Calculated properties

According to transition-state theory on HSE06-D3(BJ)//r2SCAN+rVV10 with a CCSD(T) cluster correction, the reaction Si2H6(g) → Si2H5* + H* (dissociative adsorption) at the two atoms of one dimer (bare Si and bare Si) on otherwise H-terminated Si(001)-(2×1) (2.36 nm² supercell) (remark: r2SCAN+rVV10 missed its lab check on barriers) has a log10 of the reaction rate per free site in s⁻¹ from the gas at 1 Torr and 400 °C of 2.5, a log10 of the reaction rate per free site in s⁻¹ from the gas at 1 Torr and 600 °C of 2.4, a log10 of the reaction rate per free site in s⁻¹ from the gas at 1 Torr and 800 °C of 2.3, a log10 of the reaction rate per free site in s⁻¹ from the gas at 1 Torr and 1000 °C of 2.3, a log₁₀ of the first-order rate constant for reaction from the adsorbed state, in s⁻¹, at 400 °C of 10.5 and a log₁₀ of the first-order rate constant for reaction from the adsorbed state, in s⁻¹, at 600 °C of 10.9.
According to transition-state theory on rev-vdW-DF2//r2SCAN+rVV10, the etch step (*O)SiF3 + NH3(g) → *OH + SiF3(NH2)(g) (NH3 breaking the last Si-O back bond; once the site has reacted with 2 HF) on α-cristobalite SiO2(101) with 4.9 single silanols per nm² (1.63 nm² cell) (remark: r2SCAN+rVV10 missed its lab check on barriers; a higher saddle may lie on the way; a lower path may exist) has a log10 of the reaction rate per free site in s⁻¹ from the gas phase at 1 Torr and 250 °C of -4.1, a log10 of the reaction rate per free site in s⁻¹ from the gas phase at 1 Torr and 600 °C of -1.8, a base-10 logarithm of the first-order rate constant in s⁻¹ for reaction of the adsorbed reactant at 25 °C of -10.0, a base-10 logarithm of the first-order rate constant in s⁻¹ for reaction of the adsorbed reactant at 250 °C of 0.0 and a base-10 logarithm of the first-order rate constant in s⁻¹ for reaction of the adsorbed reactant at 600 °C of 5.3.